We ran r2SCAN, initial state alone on SrY3Pt2As4 [No. 160] (element: As) and found that its mean initial-state As 3d5/2 core-level binding energy is 39.74 eV and its site-to-site spread (max − min) of As 3d5/2 binding energies in the initial-state approximation is 2.13 eV.
We ran r2SCAN, initial state alone on CaYCuAs2 [No. 160] (element: As) and found that its mean initial-state As 3d5/2 core-level binding energy is 40.00 eV and its site-to-site spread (max − min) of As 3d5/2 binding energies in the initial-state approximation is 1.57 eV.